DFT results

* second variant of the Σ17(410) grain boundary in tungsten with boron occupying interstice 2: PET-MAD (a learned potential) ΔE_seg per defect -4.22 eV, grain boundary expansion 0.375 Å
* Se for Si in plane 3 (site 1, with 2 Ge and 2 Si as neighbours) at a contact of amorphous Ti0.50(Si,Ge)0.50 on Si0.5Ge0.5, wide sample 1: r²SCAN (VASP, relaxed) impurity segregation energy from the bulk -0.855 eV, shift in the Schottky barrier for electrons -0.475 eV, added volume ΔV from the dopant 5.80 Å^3
* germanium diffusing across Si³⁺–O–Si⁴⁺ bridge 28 (∠Si–O–Si = 158°) in model D of the Si(110)/SiO2 interface: PET-MAD (a learned potential) formation energy referenced to the atom in crystalline Si 4.18 eV, E_final − E_initial for the jump -0.0453 eV
* a-Ni0.50(Si,Ge)0.50/Si0.5Ge0.5 contact sample #4 with Si-site P (plane 2, site #4, neighbors 1 × Ni, 2 × Ge, 2 × Si): a tunnelling model on r²SCAN (our DFT code, unrelaxed) log base 10 of the area-specific contact resistance in Ω cm² -9.20
* O jump along Si(0)-Si(2+)-O in SiO2/Si(001) interface model B (entry 32, Si-Si distance 2.38 Å, Si-O-Si angle 143°) at a strain of +5.0%: r²SCAN (VASP, relaxed, arrangements: 3, test path: True) E_final − E_initial for the jump 5.14 eV, E_mig 5.14 eV
* Rh Σ5(210) GB with Cl substituting for Rh at the expanded site: PET-MAD (a learned potential) ΔE_seg per defect -1.61 eV, grain boundary energy -0.223 J m-2, grain boundary expansion 1.67 Å
* Si hopping along Si²⁺-O-Si⁴⁺ at a Si(111)/SiO2 interface, model A (across 5: Si-O-Si 130°): PET-MAD (a learned potential) formation energy referenced to the atom in crystalline Si 3.01 eV, E_final − E_initial for the jump 0.439 eV
* the insertion of SiHF into H3Si-Cl: MP2 (PySCF) complex binding energy 18.93 kJ/mol, insertion barrier ΔE‡ 11.93 kJ/mol
* S hopping along Si⁰-Si¹⁺-PH(for O) at a Si(111)/SiO2 interface, model E (entry 21: Si-Si 2.38 Å, Si-O-Si 127°): r²SCAN (VASP, relaxed) E_final − E_initial for the jump 0.509 eV, E_mig 2.30 eV
* Sb_Si defect coordinated to 2 Ti and 2 Si at site 2 in plane 1 of Si/a-Ti0.50Si0.50 junction sample 10: a tunnelling model on HSE06 with spin–orbit coupling log base 10 of the area-specific contact resistance in Ω cm² -9.35
* C for Si in the film (site 11, with 7 Ti and 2 Si as neighbours) at a contact of amorphous Ti0.50Si0.50 on Si, sample 17: r²SCAN (VASP, relaxed) impurity segregation energy from the bulk -1.28 eV, shift in the Schottky barrier for electrons -0.0325 eV, added volume ΔV from the dopant -10.2 Å^3
* a Σ3(111) grain boundary in Mo with C in hole 1 and O in hole 3: PET-MAD (a learned potential) ΔE_seg per defect -1.48 eV, grain boundary energy -0.956 J m-2, grain boundary expansion 0.957 Å
* a (10-13) grain boundary in Ru, second form, with S for its roomy atom: r²SCAN (our DFT code, relaxing) ΔE_seg per defect -1.36 eV, grain boundary expansion 0.838 Å, RA 0.6201 fΩ m²
* S hopping along Si²⁺-O-Si³⁺ at a Si(110)/SiO2 interface, model C (across 28: Si-O-Si 144°) at -0.1% strain: PET-MAD (a learned potential) E_final − E_initial for the jump 0.500 eV, E_mig 1.13 eV
* H3C-GeH3 bond activation by insertion of CCl(SH): r²SCAN (PySCF, basis: jun-cc-pV(Q+d)Z) insertion barrier ΔE‡ 81.82 kJ/mol, reaction energy ΔE -236.01 kJ/mol, singlet–triplet splitting of the attacking species 62.14 kJ/mol
* In_Si defect coordinated to 1 Ti and 4 Si at site 4 in plane 2 of Si/a-Ti0.50Si0.50 junction sample 19: HSE06 with spin–orbit coupling impurity segregation energy from the bulk -1.27 eV, shift in the Schottky barrier for electrons 0.345 eV
* sulfur diffusion step across site 1 (Si–O–Si = 114°) of amorphous SiO2 network model B at a strain of -2.1% and a charge of -1, following Si(IV)–O–Al with Al substituted for Si(IV): HSE06 E_form vs. the atom in crystalline Si and a host of equal charge 0.734 eV, E_final − E_initial for the jump -0.305 eV, E_mig 0.738 eV
* O-doped Cu Σ9(114) grain boundary (interstitial site 1): LDA (CP2K, unrelaxed, minimal basis) RA 0.4994 fΩ m²
* Si hopping along O-Ge(for Si⁴⁺)-O at a Si(110)/SiO2 interface, model D (around 28: Si-O-Si 158° and 135°) at +3.0% strain: PET-MAD (a learned potential) formation energy referenced to the atom in crystalline Si 2.44 eV, E_final − E_initial for the jump -0.750 eV
* Ga diffusion via the O-Sc-O path around site 5 in SiO2/Si(110) interface model C (Sc on a Si⁴⁺ site, Si-O-Si bond angles of 129° and 154°): PET-MAD (a learned potential) E_final − E_initial for the jump 0.0624 eV, E_mig 2.67 eV
* N migration along the O–Si⁴⁺–O path in a-SiO2 (model A, around site 143, Si–O–Si angles 174° and 130°): PET-MAD (a learned potential) formation energy referenced to the atom in crystalline Si 4.21 eV, E_final − E_initial for the jump -0.391 eV
* Σ5(310) tungsten grain boundary with hydrogen segregated to interstitial site 1 in a 2-fold supercell: r²SCAN (VASP, on a learned potential's structure, coarse mesh) ΔE_seg per defect -0.968 eV
* antimony impurity occupying germanium site 1 in plane 4, surrounded by 4 Ge, at an amorphous Ti0.50Ge0.50 contact on germanium (sample 1): r²SCAN (VASP, relaxed) impurity segregation energy from the bulk -0.292 eV, shift in the Schottky barrier for electrons -0.631 eV, added volume ΔV from the dopant 9.00 Å^3
* oxygen on Ag(111) at +6.5% strain: the mean of r²SCAN and BEEF-vdW E_ads(O) at 1/4 ML -0.73 eV, adsorption-induced work-function shift ΔΦ at θ = 1/4 ML 1.03 eV, surface–subsurface layer swap energy with adsorbed O 0.00 eV per atom
* O/Ru(0001) after exposure to 1000 L of O2 at 250 K: kinetic Monte Carlo on BEEF-vdW (VASP) Θ(O) 0.80 ML
* As hopping along Si¹⁺-O-Si⁴⁺ at a Si(111)/SiO2 interface, model A (across 35: Si-O-Si 151°) at -7.0% strain: PET-MAD (a learned potential) formation energy referenced to the atom in crystalline Si 2.42 eV, E_mig 2.08 eV
* arsenic impurity occupying silicon site 1 in plane 3, surrounded by 4 Si, at an amorphous Ti0.33Si0.67 contact on silicon (sample 3): PET-MAD (a learned potential, unrelaxed) impurity segregation energy from the bulk -0.111 eV
* O/Cu(111) at -2% strain: PET-MAD (a learned potential) E_ads(O) at 1/4 ML -2.59 eV, energy of adsorption of additional oxygen from 1/4 up to 1/2 monolayer coverage -1.09 eV, incremental adsorption energy of O from 1/2 to 1 ML coverage 0.657 eV, perpendicular O vibrational frequency at 1/4 ML 497 1/cm
* (HO)3Si-OCH3: OrbMol (a learned potential, on PBE0 structures) BDE(Si–O) 5.315 eV, reaction energy ΔE_r with CF• -3.138 eV
* Si hopping along Pt(for Si²⁺)-O-Si⁴⁺ at a Si(110)/SiO2 interface, model D (across 18: Si-O-Si 140°): PET-MAD (a learned potential) formation energy referenced to the atom in crystalline Si 0.791 eV, E_final − E_initial for the jump -1.09 eV
* P diffusion via the O–Si⁴⁺–(NH)_O path at the Si(111)/SiO2 interface (model A, site 37, ∠Si–O–Si = 159°, 132°): r²SCAN (VASP, on a learned potential's structure) E_final − E_initial for the jump 0.667 eV, E_mig 3.73 eV
* Si hopping along C(for Si²⁺)-NH(for O)-Si³⁺ at a Si(001)/SiO2 interface, model A (across 18: Si-O-Si 144°): PET-MAD (a learned potential) formation energy referenced to the atom in crystalline Si 3.09 eV, E_final − E_initial for the jump -3.23 eV